* thermal ALD of Rh on Rh(111) from Rh(cod)Cp, then O3, then H2, doses: 10 Pa for 2 s then 100 Pa for 10 s then 100 Pa for 10 s, with 5 s purges, cod: 1,5-cyclooctadiene: a mean-field microkinetic model on rev-vdW-DF2 (worse than guessing on published processes) (remark: this model missed its lab check; the model has no sink for the precursor's carbon, so any that stays limits growth; no growth of Rh; that may be false, as this functional puts deposition too far uphill) net per-cycle Rh growth at 100 °C 0.00 atoms/nm²